Computed values

Q: What does PBE0-D4//rev-vdW-DF2 give for solid Hf(C6H10NO)2(NEt2)2 (C6H10NO has SMILES CN=C(C)C=C(C)[O-]) (molecular crystal, space group C2/c, 2 formula units per primitive cell, hypothetical packing copied from the Zr analogue) (remark: the same calculation in rev-vdW-DF2 missed its lab check on differences between like compounds)?
A: The ΔH_subl at T = 298 K is 108.4 kJ mol⁻¹.

Q: What does r2SCAN+rVV10//rev-vdW-DF2 give for solid Mg(C2H12B2N)2(thf) (C2H12B2N has SMILES [BH3-][N+]([BH3-])(C)C) (molecular crystal, space group Cc, 2 formula units per primitive cell) (remark: the same calculation in rev-vdW-DF2 missed its lab check on differences between like compounds)?
A: The ΔH_subl at T = 298 K is 114.0 kJ mol⁻¹.

Task: estimate the PBE0-D4//rev-vdW-DF2 result for solid C9H18N3O6Sb (SMILES CN(C)C(=O)[O][Sb]([O]C(=O)N(C)C)[O]C(=O)N(C)C) (molecular crystal, space group P21/c, 4 formula units per primitive cell) (remark: the same calculation in rev-vdW-DF2 missed its lab check on differences between like compounds).
Answer: ΔH_subl at T = 298 K 129.3 kJ mol⁻¹

Q: What does rev-vdW-DF2 give for solid Ga(hfac)(Me)2 (molecular crystal, space group I41/a, 8 formula units per primitive cell, hypothetical packing copied from the In analogue, an ordered model of a disordered crystal) (remark: this method missed its lab check on differences between like compounds; this functional's sublimation energies depend on the pseudopotentials)?
A: The ΔH_subl at T = 298 K is 65.4 kJ mol⁻¹.

Q: What does PBE0-D4//rev-vdW-DF2 give for solid Ti(C6H10NO2)2(OtBu)2 (C6H10NO2 has SMILES CC([O-])=CC(=O)N(C)C) (molecular crystal, space group C2/c, 2 formula units per primitive cell) (remark: the same calculation in rev-vdW-DF2 missed its lab check on differences between like compounds)?
A: The ΔH_subl at T = 298 K is 126.2 kJ mol⁻¹.